orthorhombic Pt2InYO7 (space group #74) by SevenNet-l3i5 (machine-learned potential) => isotropic shear modulus μ (Hill approximation) 75.07 GPa, Hill-averaged Young's modulus 198.2 GPa, ν_VRH 0.320, polycrystalline longitudinal sound velocity 5.679 km/s, speed of sound (shear waves, polycrystal) 2.921 km/s, Debye temperature (elastic) 424.1 K
CrPt2Cd (space group P4/mmm) by SevenNet-l3i5 (machine-learned potential) => isotropic shear modulus μ (Hill approximation) 59.21 GPa, Hill-averaged Young's modulus 163.1 GPa, ω_max(Γ) of the simulation cell 330.5 cm-1, ν_VRH 0.377, polycrystalline longitudinal sound velocity 4.598 km/s, speed of sound (shear waves, polycrystal) 2.043 km/s
cubic NbPbBaNaO6 (space group #216) by MACE-MPA-0 (machine-learned potential) => isotropic shear modulus μ (Hill approximation) 61.72 GPa, Hill-averaged Young's modulus 159.7 GPa, C11 243.4 GPa, C12 71.63 GPa, C44 49.35 GPa, ν_VRH 0.293
cubic In6Sr4O12S (space group #217) by DFT (PBEsol) => isotropic shear modulus μ (Hill approximation) 12.67 GPa, Hill-averaged Young's modulus 35.74 GPa, C11 76.79 GPa, C12 60.67 GPa, C44 17.17 GPa